Simulation summary

| Crystal | Space group | Functional | Result |
|---|---|---|---|
| barium arsenate | No. 166 | strained cells' levels (r²SCAN, without spin-orbit coupling) | conduction-band deformation potential 3.4 eV |
| CaAg2O4 | I41/a | r²SCAN+rVV10 | volume per atom 12.5 A^3/atom |
| AlRhO$_{3}$ | No. 194 | r2SCAN | net magnetization 0.00 μ_B/atom |
| ordered Mg$_{0.75}$Zn$_{0.25}$Se | No. 31 | r²SCAN+rVV10 | formation energy -1.29 eV/atom |
| Na$_{4}$Sn | No. 87 | anisotropic Eliashberg theory in PBEsol, with spin-orbit coupling | superconducting critical temperature from the anisotropic Eliashberg equations with spin-orbit interaction 0.0 K |
| Sc2O2S | P63/mmc | r2SCAN | computed Kane energy at the minimum direct band gap 0.00 eV |
| CdAl$_{4}$P$_{4}$Se | No. 8 | r²SCANh | computed VBM–CBM gap 2.64 eV |
| Cu2Mn(AsO4)2 | P-1 | r²SCAN+U | volume per atom 12.1 A^3/atom |